Computed values

## (10-10) SrCaMg4 surface in P6_3mc, hexagonal, 5.5 Å film
DFT (PBEsol) results
average nearest-neighbor distance ⟨dNN⟩: 3.215 angstrom
separation of the film's two opposite outermost atomic planes: 3.941 angstrom
minimum nearest-neighbour distance: 3.035 angstrom

## NbSe2 (niobium diselenide) in P6_3/mmc, hexagonal, nanosheet, 4 layers
PBE+D3(BJ) results
average nearest-neighbor distance ⟨dNN⟩: 2.594 angstrom
geometric thickness (center to center of the outermost atoms): 21.62 angstrom
average interlayer distance d: 6.080 angstrom

## (11-20) PtSeTe surface in P3m1, trigonal, 9.8 Å film
DFT (PBE) results
average nearest-neighbor distance ⟨dNN⟩: 2.529 angstrom
separation of the film's two opposite outermost atomic planes: 8.050 angstrom
minimum nearest-neighbour distance: 2.434 angstrom

## (001) tetragonal rutile vanadium dioxide surface, 4.2 Å film
DFT (PBEsol) results
average nearest-neighbor distance ⟨dNN⟩: 1.805 angstrom
separation of the film's two opposite outermost atomic planes: 2.719 angstrom
minimum nearest-neighbour distance: 1.797 angstrom

## (10-10) EuIn2Bi2 surface in P-3m1, trigonal, 9.2 Å film
DFT (PBEsol) results
average nearest-neighbor distance ⟨dNN⟩: 3.051 angstrom
separation of the film's two opposite outermost atomic planes: 7.627 angstrom
minimum nearest-neighbour distance: 2.952 angstrom

## Li (lithium), slab cut parallel to the (0001) plane, about 10 Å thick, with Ag for the outermost Li
DFT (PBEsol) results
average nearest-neighbor distance ⟨dNN⟩: 2.677 angstrom
geometric thickness (center to center of the outermost atoms): 6.571 angstrom
separation between a replacement atom and the closest atom in the rest of the thin film: 2.677 angstrom

## Ga2Al3As5 in I-4m2, (100) surface, 6.1 Å film
DFT (PBE) results
average nearest-neighbor distance ⟨dNN⟩: 2.471 angstrom
separation of the film's two opposite outermost atomic planes: 4.555 angstrom
minimum nearest-neighbour distance: 2.450 angstrom

## IrRh5, slab cut parallel to the (100) plane, about 13 Å thick ({111} on the underlying cubic axes), with Co for the outermost Rh
DFT (PBE) results
average nearest-neighbor distance ⟨dNN⟩: 2.597 angstrom
geometric thickness (center to center of the outermost atoms): 10.73 angstrom
separation between a replacement atom and the closest atom in the rest of the thin film: 2.544 angstrom

## (100) SrAuSi3 surface in I4mm, tetragonal, 8.9 Å film
DFT (PBE) results
average nearest-neighbor distance ⟨dNN⟩: 2.616 angstrom
separation of the film's two opposite outermost atomic planes: 6.877 angstrom
minimum nearest-neighbour distance: 2.440 angstrom

## SnGeSb2Se2Te3 in Cm, (010) surface, 5.9 Å film
DFT (PBEsol) results
average nearest-neighbor distance ⟨dNN⟩: 2.686 angstrom
separation of the film's two opposite outermost atomic planes: 3.580 angstrom
minimum nearest-neighbour distance: 2.550 angstrom

## Hf3SnSe2S6 in C2/m, sheet, 2 layers
r2SCAN+D3(BJ) results
average nearest-neighbor distance ⟨dNN⟩: 2.566 angstrom
geometric thickness (center to center of the outermost atoms): 9.307 angstrom
average interlayer distance d: 6.048 angstrom

## (10-10) wurtzite gallium phosphide surface in P6_3mc, hexagonal, 10.0 Å film
DFT (PBEsol) results
average nearest-neighbor distance ⟨dNN⟩: 2.311 angstrom
separation of the film's two opposite outermost atomic planes: 8.182 angstrom
minimum nearest-neighbour distance: 2.249 angstrom

## (11-20) Sn2SbBr surface in P-6m2, hexagonal, 6.4 Å film
DFT (PBEsol) results
average nearest-neighbor distance ⟨dNN⟩: 2.938 angstrom
separation of the film's two opposite outermost atomic planes: 4.527 angstrom
minimum nearest-neighbour distance: 2.885 angstrom

## (100) Hf4AuCu surface in C2/m, monoclinic, 17.2 Å film
DFT (PBE) results
average nearest-neighbor distance ⟨dNN⟩: 2.862 angstrom
separation of the film's two opposite outermost atomic planes: 14.96 angstrom
minimum nearest-neighbour distance: 2.778 angstrom

## PtSn4 in Ccce, (001) surface, 9.8 Å film
DFT (PBE) results
average nearest-neighbor distance ⟨dNN⟩: 2.728 angstrom
separation of the film's two opposite outermost atomic planes: 8.810 angstrom
minimum nearest-neighbour distance: 2.686 angstrom

## Nb2Mo3 in I4/mmm, (110) surface, 9.0 Å film
r2SCAN meta-GGA results
average nearest-neighbor distance ⟨dNN⟩: 2.675 angstrom
separation of the film's two opposite outermost atomic planes: 6.792 angstrom
minimum nearest-neighbour distance: 2.621 angstrom

## (110) LiRuGa2 surface in Fm-3m, cubic, 10.7 Å film
DFT (PBE) results
average nearest-neighbor distance ⟨dNN⟩: 2.578 angstrom
separation of the film's two opposite outermost atomic planes: 9.006 angstrom
minimum nearest-neighbour distance: 2.511 angstrom

## In8Se4Te3S, nanosheet
DFT (PBE) results
average nearest-neighbor distance ⟨dNN⟩: 2.696 angstrom
geometric thickness (center to center of the outermost atoms): 5.548 angstrom
a: 8.315 angstrom
average nearest-neighbor distance around S (CN = 3): 2.567 angstrom
average nearest-neighbor distance around Te (CN = 3): 2.842 angstrom

## (100) Sn2SSe surface in Pmn2_1, orthorhombic, 8.2 Å film
DFT (PBE) results
average nearest-neighbor distance ⟨dNN⟩: 2.631 angstrom
separation of the film's two opposite outermost atomic planes: 6.407 angstrom
minimum nearest-neighbour distance: 2.512 angstrom

## (110) Li2AgGe surface in Fm-3m, cubic, 4.4 Å film
DFT (PBEsol) results
average nearest-neighbor distance ⟨dNN⟩: 2.658 angstrom
separation of the film's two opposite outermost atomic planes: 3.051 angstrom
minimum nearest-neighbour distance: 2.625 angstrom

## CoAl in C2/m, (001) surface, 15.5 Å film
DFT (PBEsol) results
average nearest-neighbor distance ⟨dNN⟩: 2.445 angstrom
separation of the film's two opposite outermost atomic planes: 14.06 angstrom
minimum nearest-neighbour distance: 2.440 angstrom

## Hf2ZrS4Se2 in C2/m, monoclinic, nanosheet, 2 layers
r2SCAN+D3(BJ) results
average nearest-neighbor distance ⟨dNN⟩: 2.565 angstrom
geometric thickness (center to center of the outermost atoms): 9.195 angstrom
average interlayer distance d: 6.011 angstrom

## FeCoNi in Imm2, (010) surface, 3.5 Å film
DFT-LDA results
average nearest-neighbor distance ⟨dNN⟩: 2.351 angstrom
separation of the film's two opposite outermost atomic planes: 1.638 angstrom
minimum nearest-neighbour distance: 2.348 angstrom

## (11-20) PbSnSSe surface in R3m, rhombohedral, 8.4 Å film
DFT (PBEsol) results
average nearest-neighbor distance ⟨dNN⟩: 2.692 angstrom
separation of the film's two opposite outermost atomic planes: 6.472 angstrom
minimum nearest-neighbour distance: 2.624 angstrom